Calculated properties

| Formula | Space group | Case | Theory | Remark | Result |
|---|---|---|---|---|---|
| AlCa₂Sr | P4/mmm | neutral antisite strontium on the calcium sublattice (Sr_Ca), 32-atom cell, from the pure elements | r2SCAN meta-GGA | - | defect formation energy 0.04 eV |
| AlCu₅Co₂ | R3̄m | - | EAM (force field) | - | shear modulus (Hill average) 36.17 GPa; Young's modulus (Hill average) 96.79 GPa; elastic constant C11 166.7 GPa; elastic constant C12 73.69 GPa; elastic constant C13 53.10 GPa; elastic constant C33 204.2 GPa |
| AuPd₂Ca₃ | Cmmm | (010)-oriented surface, 7.4 Å film | DFT (PBEsol) | - | work function 3.07 eV |
| SnTaS₂Se₂ | P3̄m1 | substitutional nitrogen on the sulfur site (N_S), 1 in 8 | r2SCAN+D3(BJ) | doubtful | substitution energy 2.24 eV |
| In2Te5(II) | C2/c | sheet, 2 layers | vdW-DF-cx | - | mean electron mass 0.24 m_e |
| CrMnRuAs | F-43m | (110) surface, 8.3 Å film | PET-OMat-S (machine-learned potential) | - | surface energy 1.29 J/m2 |
| Zn₃CuPt | C2/c | (001)-oriented surface, 8.7 Å film | HISS | doubtful: it includes the strain energy of another functional's geometry | surface energy 1.14 J/m2 |
| Bi₂OS₂ | Cmc2₁ | - | r2SCAN meta-GGA | - | energy of formation -0.72 eV/atom |
| RbH₄VO₂F₄ | C2/c | neutral missing hydrogen atom (Va_H) (site 1 of 2), 24-atom cell | HSE06 hybrid DFT | - | calculated gap between filled and empty levels 2.510 eV; net spin moment of the cell 3 μB; largest spin moment on one atom 1.873 μB |
| AgBC₄N₄ | P4̄3m | substitutional platinum on the boron site (Pt_B), 1 in 4 | DFT (PBEsol) | - | substitution energy 2.90 eV |
| MnFe4Al3 | P4/mmm | Cd substituting for Al (8-fold site), 1 in 12 | DFT (PBEsol) | - | substitution energy 2.83 eV |
| SrMnNiAs2 | I-4m2 | Fe substituting for Mn, 1 in 5 | r2SCAN meta-GGA | - | density of states within about 0.4 eV of the Fermi level 0.484 states/eV per atom; spin polarisation near the Fermi level 46.62 %; net spin moment of the cell 16.01 μB; largest spin moment on one atom 3.718 μB |